{"compound": "cubic Hf1 In1 Pt6", "space_group": "Fm-3m", "method": "r2SCAN meta-GGA", "density [g cm⁻³]": 18.90, "formation energy ΔEcp relative to the most competing phases [meV atom⁻¹]": 40, "E_coh per atom [eV per atom]": 6.14, "density of states at the Fermi level [per eV per atom]": 0.44}
{"compound": "trigonal F31 Fe9", "space_group": "P-3m1", "method": "r²SCAN+U", "density [g cm⁻³]": 3.44, "formation energy ΔEcp relative to the most competing phases [meV atom⁻¹]": 50}
{"compound": "tetragonal Hf1 In1 Po1", "space_group": "P4/nmm", "method": "r²SCAN+rVV10", "density [g cm⁻³]": 11.22, "formation energy ΔEcp relative to the most competing phases [meV atom⁻¹]": 121, "E_coh per atom [eV per atom]": 4.26, "density of states at the Fermi level [per eV per atom]": 0.48}
{"compound": "triclinic Au5 S4 Sb1", "space_group": "P-1", "method": "r²SCAN+rVV10", "density [g cm⁻³]": 7.97, "formation energy ΔEcp relative to the most competing phases [meV atom⁻¹]": 47, "E_coh per atom [eV per atom]": 3.49}
{"compound": "orthorhombic Al1 Fe2 Mn1", "space_group": "Amm2", "method": "r2SCAN meta-GGA", "density [g cm⁻³]": 6.37, "formation energy ΔEcp relative to the most competing phases [meV atom⁻¹]": 36, "E_coh per atom [eV per atom]": 4.19, "density of states at the Fermi level [per eV per atom]": 0.44}
{"compound": "rhombohedral Al1 Co8 Si4", "space_group": "R-3m", "method": "DFT (PBEsol)", "density [g cm⁻³]": 7.43, "formation energy ΔEcp relative to the most competing phases [meV atom⁻¹]": 104, "density of states at the Fermi level [per eV per atom]": 0.63}
{"compound": "orthorhombic Ni1 O6 Sn1 Zr1", "space_group": "P2_12_12", "method": "r²SCAN+U+rVV10", "density [g cm⁻³]": 6.10, "formation energy ΔEcp relative to the most competing phases [meV atom⁻¹]": 117}
{"compound": "monoclinic Bi2 O7 W1", "space_group": "C2", "method": "r²SCAN+rVV10", "density [g cm⁻³]": 8.58, "formation energy ΔEcp relative to the most competing phases [meV atom⁻¹]": 69, "E_coh per atom [eV per atom]": 4.99}
{"compound": "trigonal Bi1 Li1 Se2", "space_group": "P3m1", "method": "r²SCAN+rVV10", "density [g cm⁻³]": 5.94, "formation energy ΔEcp relative to the most competing phases [meV atom⁻¹]": 22, "E_coh per atom [eV per atom]": 3.20}
{"compound": "Cu4Fe7In12TiO33", "space_group": "P-6", "method": "r²SCAN+U", "density [g cm⁻³]": 6.19, "formation energy ΔEcp relative to the most competing phases [meV atom⁻¹]": 11}
{"compound": "orthorhombic Cd1 H6 O12 Pb3 Zn2", "space_group": "Pnc2", "method": "r²SCAN+rVV10", "density [g cm⁻³]": 7.36, "formation energy ΔEcp relative to the most competing phases [meV atom⁻¹]": 5, "E_coh per atom [eV per atom]": 3.79}
{"compound": "RhO(CO2)2", "space_group": "P63/mmc", "method": "r²SCAN+rVV10", "density [g cm⁻³]": 2.65, "formation energy ΔEcp relative to the most competing phases [meV atom⁻¹]": 368, "E_coh per atom [eV per atom]": 5.30, "density of states at the Fermi level [per eV per atom]": 0.15}
{"compound": "LaMn2N2", "space_group": "P-3m1", "method": "r2SCAN meta-GGA", "density [g cm⁻³]": 6.75, "formation energy ΔEcp relative to the most competing phases [meV atom⁻¹]": 119, "E_coh per atom [eV per atom]": 4.79, "density of states at the Fermi level [per eV per atom]": 0.17}
{"compound": "orthorhombic Mn2 Sb2 Zn1", "space_group": "Amm2", "method": "r2SCAN meta-GGA", "density [g cm⁻³]": 6.65, "formation energy ΔEcp relative to the most competing phases [meV atom⁻¹]": 233, "E_coh per atom [eV per atom]": 2.55, "density of states at the Fermi level [per eV per atom]": 0.43}
{"compound": "triclinic Se7 Sn1", "space_group": "P1", "method": "r²SCAN+rVV10", "density [g cm⁻³]": 4.89, "formation energy ΔEcp relative to the most competing phases [meV atom⁻¹]": 23, "E_coh per atom [eV per atom]": 2.94, "density of states at the Fermi level [per eV per atom]": 0.03}
{"compound": "tetragonal H4 Pd1 Sc3", "space_group": "P4/mmm", "method": "r2SCAN meta-GGA", "density [g cm⁻³]": 4.55, "formation energy ΔEcp relative to the most competing phases [meV atom⁻¹]": 5, "E_coh per atom [eV per atom]": 3.97, "density of states at the Fermi level [per eV per atom]": 0.31}
{"compound": "orthorhombic Ag1 Au2 Ga1", "space_group": "Pmc2_1", "method": "r2SCAN meta-GGA", "density [g cm⁻³]": 13.38, "formation energy ΔEcp relative to the most competing phases [meV atom⁻¹]": 14, "E_coh per atom [eV per atom]": 3.27, "density of states at the Fermi level [per eV per atom]": 0.26}
{"compound": "hexagonal Mn2 Si3 V3", "space_group": "P6_3/mcm", "method": "r2SCAN meta-GGA", "density [g cm⁻³]": 5.76, "formation energy ΔEcp relative to the most competing phases [meV atom⁻¹]": 45, "E_coh per atom [eV per atom]": 4.79, "density of states at the Fermi level [per eV per atom]": 0.63}
{"compound": "triclinic Ba1 I6 Ru1", "space_group": "P-1", "method": "r2SCAN meta-GGA", "density [g cm⁻³]": 4.64, "formation energy ΔEcp relative to the most competing phases [meV atom⁻¹]": 25, "E_coh per atom [eV per atom]": 2.82}
{"compound": "N2O5", "space_group": "P63/mmc", "method": "r²SCAN+rVV10", "density [g cm⁻³]": 1.78, "E_coh per atom [eV per atom]": 3.48, "observed": "N2O5 (solid, P63/mmc): density 2000 kg/m³ (298 K)"}
{"compound": "monoclinic diyttrium tricarbide (Y2C3)", "space_group": "C2/m", "method": "r2SCAN meta-GGA", "density [g cm⁻³]": 5.05, "E_coh per atom [eV per atom]": 6.58, "density of states at the Fermi level [per eV per atom]": 0.295, "observed": "Y2C3 (Pu2C3 type, I-43d): density 5.09 g/cm³ (X-ray density; prepared at 70 kbar, 1300 C, X-ray diffraction)"}
{"compound": "triclinic Cu1 S3 Se1", "space_group": "P1", "method": "r²SCAN+rVV10", "density [g cm⁻³]": 3.51, "formation energy ΔEcp relative to the most competing phases [meV atom⁻¹]": 121, "E_coh per atom [eV per atom]": 3.22, "density of states at the Fermi level [per eV per atom]": 0.13}
{"compound": "tetragonal Ru1 Ta2", "space_group": "I4/mmm", "system": "no spin", "method": "r2SCAN meta-GGA", "density [g cm⁻³]": 15.56, "E_coh per atom [eV per atom]": 7.74, "density of states at the Fermi level [per eV per atom]": 0.956}
{"compound": "trigonal As4 Sb2 Sn2 Sr1", "space_group": "P-3m1", "method": "DFT (PBEsol)", "density [g cm⁻³]": 6.13, "formation energy ΔEcp relative to the most competing phases [meV atom⁻¹]": 14}